Simulation summary

Crystal	Symmetry	Theory	Result	observed
La4Cu4O4SeS3	P4mm	r2SCAN	density ρ 6.32 g/cm3; E_compound − E_competing phases 1 meV atom⁻¹; atomisation energy per atom 5.63 eV/atom	-
pentavanadium octasulfide (V5S8)	C2/m	r2SCAN	density ρ 3.76 g/cm3; E_compound − E_competing phases -21 meV atom⁻¹; atomisation energy per atom 4.81 eV/atom	density 3.9 g/cm³ (single crystal, F2/m setting, measured density)
Ca2Pt	I4/mcm	r2SCAN+rVV10	density ρ 5.87 g/cm3; atomisation energy per atom 4.24 eV/atom; density of states at the Fermi energy 0.523 per eV per atom	-
Rb4Hf5O12	P-3	r2SCAN+rVV10	density ρ 7.15 g/cm3; E_compound − E_competing phases 33 meV atom⁻¹; atomisation energy per atom 6.60 eV/atom	-
Tl4SiCS6	P-1	r2SCAN+rVV10	density ρ 5.83 g/cm3; E_compound − E_competing phases 69 meV atom⁻¹; atomisation energy per atom 3.77 eV/atom	-
Ti2CuAuSi2	P-4m2	r2SCAN	density ρ 7.65 g/cm3; E_compound − E_competing phases 71 meV atom⁻¹; atomisation energy per atom 4.81 eV/atom; density of states at the Fermi energy 0.43 per eV per atom	-
KYSe2	R-3m	r2SCAN+rVV10	density ρ 4.16 g/cm3; E_compound − E_competing phases -205 meV atom⁻¹; atomisation energy per atom 4.73 eV/atom	-
diiron arsenide (Fe2As)	Amm2	r2SCAN	density ρ 7.74 g/cm3; E_compound − E_competing phases 110 meV atom⁻¹; atomisation energy per atom 4.03 eV/atom; density of states at the Fermi energy 0.44 per eV per atom	-
Cd2ZnTeSe2	P3m1	r2SCAN+rVV10	density ρ 5.63 g/cm3; E_compound − E_competing phases 21 meV atom⁻¹; atomisation energy per atom 2.71 eV/atom	-
lead(II) oxide (PbO)	Aem2	r2SCAN+rVV10	density ρ 9.91 g/cm3; E_compound − E_competing phases 36 meV atom⁻¹; atomisation energy per atom 4.21 eV/atom	PbO (phase not stated): density 9.36 g/cm³ (given as specific gravity), cohesive energy 3.43 eV per atom (heats of formation)
CsTlSn2O3	P213	r2SCAN	density ρ 5.66 g/cm3; E_compound − E_competing phases 65 meV atom⁻¹; atomisation energy per atom 3.84 eV/atom	-
Tb7FeI12	R-3	r2SCAN+rVV10	density ρ 6.14 g/cm3; E_compound − E_competing phases -5 meV atom⁻¹	-
LiRh3O6	Pnnm	r2SCAN	density ρ 6.96 g/cm3; E_compound − E_competing phases 64 meV atom⁻¹; atomisation energy per atom 4.58 eV/atom; density of states at the Fermi energy 0.29 per eV per atom	-
Li2Te2O5	P21	r2SCAN	density ρ 4.78 g/cm3; E_compound − E_competing phases 67 meV atom⁻¹; atomisation energy per atom 3.91 eV/atom	-
Zr3Ti3ZnSb	R3	r2SCAN+rVV10	density ρ 6.55 g/cm3; E_compound − E_competing phases 134 meV atom⁻¹; atomisation energy per atom 4.90 eV/atom; density of states at the Fermi energy 1.00 per eV per atom	-
CuAu6Ga2	P-62m	r2SCAN	density ρ 15.51 g/cm3; E_compound − E_competing phases 44 meV atom⁻¹; atomisation energy per atom 3.42 eV/atom; density of states at the Fermi energy 0.20 per eV per atom	-
Li2MgHf2N4	P63/mmc	r2SCAN	density ρ 7.89 g/cm3; E_compound − E_competing phases 54 meV atom⁻¹; atomisation energy per atom 5.55 eV/atom	-
YSc2	P6/mmm	r2SCAN	density ρ 3.55 g/cm3; E_compound − E_competing phases 86 meV atom⁻¹; atomisation energy per atom 3.97 eV/atom; density of states at the Fermi energy 0.85 per eV per atom	-
Ba2P2S6	P-3m1	r2SCAN+rVV10	density ρ 3.65 g/cm3; E_compound − E_competing phases 41 meV atom⁻¹; atomisation energy per atom 4.36 eV/atom	-
nickel ditelluride (NiTe2)	P63/mmc	r2SCAN	density ρ 7.15 g/cm3; E_compound − E_competing phases 62 meV atom⁻¹; atomisation energy per atom 3.23 eV/atom; density of states at the Fermi energy 0.54 per eV per atom	NiTe2 (melonite, P-3m1): density 7.73 g/cm³ (natural mineral, composition may vary towards NiTe)
cadmium indium sulfide (CdIn2S4)	Fd-3m	r2SCAN+rVV10	density ρ 4.86 g/cm3; E_compound − E_competing phases -43 meV atom⁻¹; atomisation energy per atom 3.52 eV/atom	density 5 g/cm³
Ac2O2(CN2)	Cmce	r2SCAN	density ρ 7.64 g/cm3; E_compound − E_competing phases -63 meV atom⁻¹; atomisation energy per atom 6.57 eV/atom	-
Sc3AuZn2N	Fd-3m	r2SCAN	density ρ 7.14 g/cm3; E_compound − E_competing phases 56 meV atom⁻¹; atomisation energy per atom 4.31 eV/atom; density of states at the Fermi energy 0.67 per eV per atom	-
La11CuNb4O28	P1	r2SCAN	density ρ 6.18 g/cm3; E_compound − E_competing phases 44 meV atom⁻¹; atomisation energy per atom 6.83 eV/atom	-